* amorphous In-Ga-Zn oxide (In:Ga:Zn = 3:1:2), O atom (bonded to 2 In and 1 Ga; 3.21 Å from the defect) at an O vacancy holding one H (charge +1; as H on metal; the missing O was bonded to 3 In and 1 Zn; nearest metals Zn at 2.0 Å, In at 2.2 Å, In at 2.5 Å, In at 2.5 Å and In at 3.6 Å): DFT-r2SCAN (remark: not checked against measurements; a learned potential made the glass; without the cell's charged background, about 0.2 eV higher per unit of positive charge; with the core hole its sign may differ) O 1s XPS binding energy shift (initial-state approximation) referenced to the mean of all O sites in the defect-free film -0.33 eV, initial-state contribution to the O 1s binding energy shift, referenced to the same atom with no defect present 0.23 eV
* low-density a-InGaZnO4 model with ρ = 5.53 g·cm⁻³, O atom (bonded to 1 In, 1 Ga and 1 Zn; to 2 Ga and 3 Zn without the defect; 3.44 Å from the defect) at interstitial H (charge -1; as a hydroxyl; nearest metals Ga at 2.4 Å, Zn at 2.5 Å, Zn at 2.5 Å, Zn at 2.9 Å and Ga at 3.1 Å): DFT-r2SCAN (remark: not checked against measurements; a learned potential made the glass; it may ionize in a larger cell; metals trap two of the electrons, and in HSE06 such forms are almost never as stable as charge +1; includes a lasting rearrangement of the glass; without the cell's charged background, about 0.2 eV higher per unit of positive charge; with the core hole its sign may differ) O 1s XPS binding energy shift (initial-state approximation) referenced to the mean of all O sites in the defect-free film -0.40 eV, initial-state contribution to the O 1s binding energy shift, referenced to the same atom with no defect present -0.25 eV
* amorphous In-Zn-O with In:Zn = 5:1, O atom (bonded to 3 In; 2.77 Å from the defect) at an O vacancy holding one H (charge +1; as H on metal; the missing O was bonded to 3 In and 1 Zn; nearest metals In at 2.0 Å, Zn at 2.5 Å, In at 2.6 Å, In at 2.8 Å and In at 3.0 Å): DFT-r2SCAN (remark: not checked against measurements; a learned potential made the glass; without the cell's charged background, about 0.2 eV higher per unit of positive charge; with the core hole its sign may differ) O 1s XPS binding energy shift (initial-state approximation) referenced to the mean of all O sites in the defect-free film 0.14 eV, initial-state contribution to the O 1s binding energy shift, referenced to the same atom with no defect present 0.21 eV
* amorphous Ga-Zn-O with Ga:Zn = 2:1, O atom (bonded to 2 Ga and 1 Zn; 3.20 Å from the defect) at an O vacancy holding two H (charge +2; as one H on metal and a hydroxyl; the missing O was bonded to 3 Ga; nearest metals Ga at 1.6 Å, Ga at 2.0 Å, Ga at 2.3 Å, Zn at 3.1 Å and Ga at 3.2 Å): DFT-r2SCAN (remark: not checked against measurements; a learned potential made the glass; without the cell's charged background, about 0.2 eV higher per unit of positive charge; with the core hole its sign may differ) O 1s XPS binding energy shift (initial-state approximation) referenced to the mean of all O sites in the defect-free film 0.08 eV, initial-state contribution to the O 1s binding energy shift, referenced to the same atom with no defect present 0.03 eV